Formula; Space group; Case; expt.; Method; Remark; Result
NbSSe; -; two-dimensional (2D) nanosheet, biaxially strained in plane by +1%; -; PET-OMat-S (machine-learned potential); -; lowest optical phonon at the zone centre (negative if imaginary) 154.0 cm⁻¹
alpha-PbO2-type SnO2; -; uniaxial [100] strain of -2.25%, laterally clamped; "unstrained SnO2 (cassiterite, P42/mnm): refractive index 1.9968 (at 589 nm); unstrained SnO2 (rutile, P42/mnm): electronic permittivity 3.9"; PBEsol; -; "lowest optical phonon at the zone centre (negative if imaginary) 137.8 cm⁻¹; mean electronic relative permittivity 4.693; long-wavelength refractive index (mean over directions) 2.166"
Zn4CdS5; R3m; -; -; SevenNet-l3i5+D3(BJ) (machine-learned potential); -; lowest optical phonon at the zone centre (negative if imaginary) 35.97 cm⁻¹
SiO2; P6_222; +1.5% biaxial strain in (0001), no Poisson relaxation; -; Tersoff (force field); -; lowest optical phonon at the zone centre (negative if imaginary) -92.06 cm⁻¹
PbSbS2Br; C2/m; +1% uniaxial strain along [100]; -; PBEsol; -; "lowest optical phonon at the zone centre (negative if imaginary) 19.29 cm⁻¹; mean electronic relative permittivity 10.47; long-wavelength refractive index (mean over directions) 3.236"
CsCl-type RbBr; Pm-3m; +1.5% uniaxial strain along [110]; -; r2SCAN; -; lowest optical phonon at the zone centre (negative if imaginary) 72.55 cm⁻¹
SrLa; P-6m2; -; -; AM05; -; lowest optical phonon at the zone centre (negative if imaginary) 54.20 cm⁻¹
Si5C4Ge; I-4; -; -; PBE; -; lowest optical phonon at the zone centre (negative if imaginary) 218.9 cm⁻¹
chalcopyrite SnBeAs2; I-42d; +1% strain applied along the [110] axis; -; PET-OMAD-S+D3(BJ) (machine-learned potential); -; lowest optical phonon at the zone centre (negative if imaginary) 70.21 cm⁻¹
ScInN2; P4/mmm; -1.5% uniaxial strain along [001]; -; PBE; -; lowest optical phonon at the zone centre (negative if imaginary) 144.3 cm⁻¹
AlGaIn2P4; Cm; -1% isotropic strain within the (001) plane; -; r2SCAN; -; "lowest optical phonon at the zone centre (negative if imaginary) 58.57 cm⁻¹; mean electronic relative permittivity 8.918; long-wavelength refractive index (mean over directions) 2.986"
WC-type NbN; -; +1.5% isotropic strain within the (11-20) plane; -; SevenNet-l3i5 (machine-learned potential); -; lowest optical phonon at the zone centre (negative if imaginary) 421.5 cm⁻¹
Al3CuNiCo; P4mm; -; -; PET-OMat-S (machine-learned potential); -; lowest optical phonon at the zone centre (negative if imaginary) 126.8 cm⁻¹
ReMoS4; -; two-dimensional (2D) nanosheet; -; CHGNet 0.3.0 (machine-learned potential); -; lowest optical phonon at the zone centre (negative if imaginary) 116.0 cm⁻¹
NbNa3Se4; I-43m; -; -; LDA; -; lowest optical phonon at the zone centre (negative if imaginary) 80.06 cm⁻¹
ScInGa2O6; P-3m1; -; -; PBEsol; -; lowest optical phonon at the zone centre (negative if imaginary) 93.37 cm⁻¹
hcp Pt; P6_3/mmc; -; -; MACE-MPA-0 (machine-learned potential); -; lowest optical phonon at the zone centre (negative if imaginary) -27.09 cm⁻¹
Li3LaBi2; P-3m1; -; -; r2SCAN+D3(BJ)-ATM; -; lowest optical phonon at the zone centre (negative if imaginary) 64.82 cm⁻¹
SbB2N3; C2/m; -; -; PET-OMat-S (machine-learned potential); doubtful: it relaxed to a cell whose proportions differ from the given one's by over 8%; lowest optical phonon at the zone centre (negative if imaginary) 64.04 cm⁻¹
Pb3Ru4Si; R3; -; -; PET-OMat-S (machine-learned potential); -; lowest optical phonon at the zone centre (negative if imaginary) 51.95 cm⁻¹
AlB2; P6/mmm; -4.5% biaxial strain in the (0001) plane; -; PBEsol; -; lowest optical phonon at the zone centre (negative if imaginary) 345.8 cm⁻¹
AlAuCu2; F-43m; at the lattice parameters of Cu2AuSn; -; PBEsol; -; lowest optical phonon at the zone centre (negative if imaginary) 68.77 cm⁻¹
cubic WO3; -; +1% strain applied along the [001] axis; -; PBEsol; -; lowest optical phonon at the zone centre (negative if imaginary) -309.8 cm⁻¹
MoW2Si6; C222; -; -; r2SCAN; -; lowest optical phonon at the zone centre (negative if imaginary) 162.1 cm⁻¹